First-principles data

Q: What does phonons alone in PBEsol, at 300 K give for HoCo2Ge2 (I4/mmm)?
A: The mean free path of electrons at 300 K is 8.8 nm.

Task: estimate the r²SCAN+rVV10 result for CuGeSiP3 (No. 9).
Answer: bulk modulus 100 GPa

Task: estimate the r²SCAN, from the optical spectrum result for Tb2MgGe2 (terbium magnesium germanide) (No. 127).
Answer: plasma energy of the free electrons 2.68 eV

Task: estimate the DFT-r2SCAN result for NbWB3 (niobium tungsten boride) (No. 63).
Answer: volume 9.7 Å³/atom